First-principles data

ωB97M-V//ωB97X-D3(BJ) run on gas-phase addition Mo((CH3)3CN)2(N(CH3)2)2 + SiH4 → MoH(SiH3NC(CH3)3)((CH3)3CN)(N(CH3)2)2 (remark: not checked against measurements) finished: heat of reaction ΔH at 298 K = -9.9 kJ/mol, ΔG_rxn (100 °C, 1 bar) = 66.8 kJ/mol, ΔG_rxn (200 °C, 1 bar) = 86.0 kJ/mol, ΔG_rxn (300 °C, 1 bar) = 104.7 kJ/mol, ΔG_rxn (400 °C, 1 bar) = 123.1 kJ/mol
DD-PBE0 on HSE06 geometries run on bixbyite Y2O3, substitutional germanium impurity at the yttrium site adjacent to a substitutional hafnium impurity at the yttrium site, charge -1, spin 1/2, on the Y site with 6 O at a mean 2.28 Å and the Y site with 6 O at a mean 2.28 Å, about C1 symmetry, nucleus: Y with 6 O at 2.27 to 2.33 Å, 3.3 Å from the atom with the most spin (remark: the isotropic part lacks core polarization) finished: ⁸⁹Y Fermi contact coupling a_iso = -0.81 MHz, ⁸⁹Y uniaxial hyperfine constant (A∥ − a_iso)/2 = -0.81 MHz
r²SCAN ΔSCF on r²SCAN+rVV10 geometries run on TiN(111) with NH adsorbed at 100% of the lattice positions that the next N atoms would occupy, C atom (in C4H13N2Si; bonded to 3 H and N; one of 4 alike) of the adsorbed product of the step N-H* + SiH(NMe2)3 → N-SiH(NMe2)2* + HNMe2, coverage 1.08 per nm² (remark: its lab check passed, but had no case like this; an idealized termination; the product may have lower forms; the hole is probably overscreened in this small cell) finished: C 1s core-level binding energy (CLBE, Fermi-level reference, aligned to one measured peak) = 287.01 eV
LAK on r²SCAN geometries run on amorphous indium gallium zinc oxide with an atomic ratio of In:Ga:Zn = 1:4:1, O atom (bonded to 1 In, 2 Ga and 1 Zn at 1.84 to 2.23 Å), defect-free, quenched sample 8 (remark: such values missed their lab check; a learned potential made the glass) finished: ¹⁷O quadrupole coupling constant (C_Q) = -3.46 MHz
r²SCAN+rVV10 run on MgZnSe2 (space group P-4m2), interstitial Pd, an ordered alloy finished: Q_Bader(Pd), q = +1 = 0.02 e, Q_Bader(Pd), q = 0 = -0.44 e
r²SCAN with HSE06 band edges run on cubic CdS (space group F-43m), interstitial lithium atom, in the growth that favours it most, with chemical potentials relative to the elements of -1.46 eV for Li (remark: a lower state may be missing; not checked against measurements) finished: defect formation energy ΔHD,q (q = +1, EF = EV) = -1.41 eV, formation energy ΔEf with the Fermi level at the center of the bandgap = -0.36 eV
ωB97X-D3(BJ) run on bimolecular gas-phase exchange W(CH3)6 + SiH2Cl2 → W(CH3)5Cl + SiH2ClCH3 finished: W-Cl bond length in the first product (bond formed by the reaction) = 2.32 Å, Mayer's bond order for the new tungsten-chlorine bond in the first-listed product = 1.06, Hirshfeld charge of W in the first product = 0.63 e, r_Si–C (new bond in product 2) = 1.86 Å, Mayer bond order of the second product's new silicon–carbon bond = 1.13, Hirshfeld partial charge q(Si) in the second product = 0.35 e
transition-state theory on RPBE//r²SCAN+rVV10 run on otherwise clean InAs(110) surface, reaction C2H5* + H* → C2H6(g) (recombinative desorption) at two top atoms that face each other across a trough (In-C2H5 and As-H), 1.57 nm² cell (remark: r2SCAN+rVV10 missed its lab check on barriers) finished: decadic logarithm of the kinetic constant for passing over the barrier, k in s⁻¹, at 400 °C = 5.6, decadic logarithm of the kinetic constant for passing over the barrier, k in s⁻¹, at 550 °C = 6.9, decadic logarithm of the kinetic constant for passing over the barrier, k in s⁻¹, at 700 °C = 7.7
HISS run on interstitial-type O defect near the boundary of non-crystalline HfO2 on non-crystalline Al2O3, 1.8 Å into the amorphous HfO2 from interface 1, bonded to 2 Al + 1 O at charge +2, bonded to 4 Al at charge -2 (remark: one site in one model; a metastable level in HSE06; the glass itself may hold the carrier; the defect moves or rebonds away from this site; its depth differs with its charge; the same calculation in HSE06 missed its lab check) finished: thermodynamic transition level ε(+1/0) relative to the valence band maximum of amorphous HfO2 = 0.84 eV
LAK with a full core hole on r²SCAN geometries run on amorphous ternary oxide containing gallium and zinc in a mole ratio of 5 to 1, O atom (neighbours Ga at 1.85 Å (which has 4 O), Ga at 1.91 Å (5 O), Ga at 2.00 Å (5 O)), defect-free, quenched sample 4, 1 eV broadening, energy scale calibrated to ZnO's measured peak (remark: not checked against measurements; a learned potential made the glass) finished: X-ray absorption cross-section σ at O K-edge peak 1 of 3 = 1.19 Mb, σ_abs at O K-edge peak 2 of 3 = 0.79 Mb, σ_peak (O K-edge XAS, peak 3 of 3) = 0.67 Mb
ωB97X-D3(BJ) run on the gas-phase insertion HfF4 + SiF2 → Hf(SiF3)F3 finished: molar entropy of the transition structure for elementary step 2 of 2 on the singlet PES relative to the separated reactants (298 K, 1 bar) = -135.6 J/(mol K), zero-point energy contribution to the transition-state enthalpy relative to the separated reactants (singlet pathway, step 2 of 2) = 2.2 kJ/mol
dielectric-dependent r²SCAN hybrid on r²SCAN geometries run on GaAs (space group F-43m), interstitial O at the As core of the 60° perfect dislocation, Burgers vector 1/2⟨110⟩, line along ⟨110⟩, glide plane (111), core structure: glide set, with a 5/7 ring and a single period, one defect per 16.0 Å of line (remark: the same calculation in r2SCAN missed its lab check in Si) finished: binding energy to the dislocation in charge state 0 (positive = attractive) = 1.09 eV
r²SCAN-D4//ωB97X-D3(BJ) run on the gas-phase protolysis Hf(CH3O)Cl3 + CH3OH → Hf(CH3O)2Cl2 + HCl (remark: the same calculation in ωB97M-V missed its lab check on activation energies; the saddle lies below the separated products) finished: ΔH‡ (298 K, singlet path, vs. separated reactants) = -2.7 kJ/mol
r²SCAN+rVV10 run on fluorinated m-HfO2(-111) with 18.3 F/nm², ligand transfer F* + AlCl2(CH3) → Cl* + AlFCl(CH3), which hands Cl to a top Hf atom (originally bonded to 5 F and 3 O), 1.31 nm² cell (remark: not checked against measurements; other bonds change too; the starting site has a lower form; the surface is metastable, as it has a lower form) finished: reaction energy from the separated reactants to the separated products = 0.49 eV, energy of reaction from the isolated reactants to the adsorbed products, without desorption = 0.00 eV, reaction energy of the product desorption step = 0.49 eV
r²SCAN on PBEsol geometries run on W (space group Im-3m), Zr on W's site at the ⟨100⟩ edge dislocation, Burgers vector ⟨100⟩, line along ⟨011⟩, glide plane (011), one defect per 8.9 Å of line (remark: this method missed its lab check) finished: binding energy to the dislocation (positive = attractive) = 1.62 eV
r²SCAN + one-dimensional multiphonon theory with HSE06 coupling run on zinc-blende Si0.5Ge0.5, silicon vacancy adjacent to an interstitial oxygen atom, an ordered alloy, net spin 1 μB at charge -1 and 0 μB at charge -2 (remark: the same atoms are lower as another defect; such values missed their lab check badly, and real capture can be far faster) finished: electron trapping cross-section at 300 K, direct multiphonon mechanism, trap charge -1 before capture = 1.3e-16 cm²